Crystal; Space group; System; Method; Remark; Result
OH-terminated amorphous Al2O3 (7.2 OH nm⁻²); -; "reaction [CH3S]* + MoCl5 → Cl* + [CH3S]MoCl4 at a full inhibitor layer of methanethiol (bound by MeSH + OH* → CH3S* + H2O; 4.5 per nm²), less one molecule per cell,, 1.11 nm² supercell"; r²SCAN+rVV10; "not checked against measurements; an unconfirmed saddle; one patch of a glass that a learned potential made; the slab has a lower form"; "apparent activation energy relative to the separated reactants -1.30 eV; E_TS − E_IS, with the adsorbed state as initial state (IS) 0.39 eV"
Ge–F bond cleavage in [GeF4-F]⁻ by OH⁻ in aqueous solution; -; 3 additional explicit water molecules, 1 M etchant, associative mechanism; DLPNO-CCSD(T)/CBS//B3LYP-D4 plus ωB97M-V/SMD solvation; "this method missed its lab check; continuum solvation is poor at so high a charge"; "Gibbs free energy of association of the separated reactants into the reactant complex at 25 °C 38.5 kJ/mol; ΔG at 25 °C from the separated reactants to the first transition state (Ge–O bond formation with hydrogen transfer) 45.4 kJ/mol; relative Gibbs energy of the intermediate adduct (25 °C, separated reactants taken as zero) -64.9 kJ/mol; ΔG of TS2 vs. separated reactants (Ge–F cleavage, 25 °C) -9.6 kJ/mol; relative free energy of the product complex (PC) at 25 °C, with the sum of the isolated reactants set to zero -39.5 kJ/mol"
MoS2 monolayer with F on 2.9 S sites per nm²; -; 1.40 nm² surface cell; r²SCAN+rVV10; -; "valence band maximum of the slab relative to vacuum -5.09 eV; lowest empty electronic level of the slab, measured from vacuum -4.66 eV"
D022 TaNi3; -; -; HSE06; not checked against measurements; "resistivity–mean free path product for transport along a, constant-λ approximation 11.8 ×10⁻¹⁶ Ω m²; ρ₀λ product along c (constant mean free path approximation) 18.4 ×10⁻¹⁶ Ω m²; direction-averaged ρ₀λ product (constant mean free path approximation) 13.4 ×10⁻¹⁶ Ω m²"
tantalum mononitride; P-6m2; unsupported (0001) film with a thickness of 1.3 nm, made, 9 atomic planes, both outermost planes Ta, [11-20] transport at 300 K; r2SCAN; "not checked against measurements; magnetic here, unlike the bulk, perhaps spuriously; functionals differ widely on its moments; another spin state competes"; "width-normalised Sharvin conductance G_Sh/W 6.42 G₀/nm; Sharvin conductance per unit cross section G_Sh/A 0.383 ×10¹⁵ S/m²; conductance per unit cross section relative to bulk in the ballistic limit 10.7; σ/σ_bulk (same constant τ) 10.4; percentage of ballistic conductance carried by majority-spin electrons 19 %"
cobalt disilicide; Fm-3m; zirconium incorporated on the silicon sublattice (ZrSi); RPBE; not checked against measurements; "formation energy above that of the most favorable Zr site, at the Co-rich extreme where the formation energy of a native defect falls to zero 0.00 eV; formation energy above that of the most favorable Zr site, at the Si-rich extreme where the formation energy of a native defect falls to zero 0.22 eV; defect formation energy relative to the lowest-energy Zr site, with chemical potentials halfway between their extremes 0.00 eV"
zinc-blende indium(III) arsenide; -; germanium incorporated on the arsenic sublattice (GeAs), charge -1, defect conc. 1E20 cm-3, w/o free-carrier scattering; PBEsol (partly with r²SCAN force constants) + T-matrix and Boltzmann transport; "the same calculation in r2SCAN missed its lab check on dopants that give free carriers; the defect's scattering is probably a little low; the change in the bonds probably reaches beyond the atoms calculated; the host's gap nearly or wholly closes in this functional"; LTC at room temperature with the defect modelled solely by changes in interatomic force constants 18.3 W/(m K)
metal-insulator-metal stack (monoclinic HfO2(010), W(110) electrodes, O excess of 5.6 atoms/nm²); -; "O atom (bonded to 1 Al at 2.00 Å, 2 W at 2.12 to 2.33 Å and 1 Hf at 2.28 Å; bonded to the added Al; 1.8 Å into the monoclinic HfO2(010) from the electrode's outer plane) at Al on Hf's site (3.0 Å into the monoclinic HfO2(010) from the electrode's outer plane) in a stack"; r²SCAN ΔSCF; "atoms' shifts narrowly missed their lab check; one small model of the interface"; O 1s BE shift vs. the same atom without the defect -0.43 eV
gas-phase dissociative ionization e⁻ + InCl2(SMe) → InCl2 + SMe⁺ + 2 e⁻; -; -; CCSD(T)//ωB97X-D3(BJ); not checked against measurements; minimum energy thermochemically required for the reaction at 0 K 12.05 eV
non-defect Si-O bond near the interface of a-SiO2 covered by a-ZrO2; -; 1.4 Å into the amorphous SiO2 from interface 1, total charge 0, reaction: Si-O + H2 → Si-H + H-O; r2SCAN; "one path at one site in one model; the products have a lower arrangement; not checked against measurements"; "backward barrier 1.01 eV; reaction energy, ΔE 2.97 eV"
the aqueous cleavage of the Si-N bond of Si(NH2)3-NHSi(OH)3 (a cluster model of silicon nitride) by HF with H3O⁺; -; 3 further explicit waters, etchant at 1 mol/L, its parts already together, associative path; r²SCAN-D4/SMD//B3LYP-D4; "this method missed its lab check; in ωB97M-V/SMD it lies below a neighboring minimum, so is no barrier from that side"; "Gibbs energy ΔG of transition state 3 (hydrogen transfer step) with respect to infinitely separated reactants at 25 °C -90.0 kJ/mol; Gibbs free energy of the fourth transition state (H transfer) relative to the separated reactants at 25 °C -106.5 kJ/mol; Gibbs energy of the seventh transition state relative to the separated reactants (H transfer, 25 °C) -147.7 kJ/mol"
4H-silicon carbide; -; arsenic–oxygen complex (AsSi–OC), ground-state configuration in each charge state; r2SCAN; not checked against measurements; "relaxation volume in charge state +1 with the Fermi level at the valence band maximum 4.2 Å^3; charge-state +1 relaxation volume, Fermi level pinned to the conduction band edge 4.6 Å^3; slope of defect formation energy vs. (001) biaxial tensile strain, charge state +1, Fermi level at VBM -198 meV/%; rate of change of the formation energy with uniaxial-stress tensile strain along [100], q = +1, Fermi energy at the valence band edge, lowest value over orientations -129 meV/%; maximum strain derivative of the defect formation energy over orientations, uniaxial tension along [100], charge state +1, Fermi level at the VBM 21 meV/%"